formula & method & shortest distance across [Å] & interface dipole [eV] \\
\hline
Fm-3m ErAs(100) on F-43m ScAuSn(100) & r²SCAN+rVV10 & 2.72 & -0.04 \\
cubic HfO$_{2}$(111) with an orthorhombic ZrSi$_{2}$(010) overlayer & r²SCAN+rVV10 & 2.22 & -0.57 \\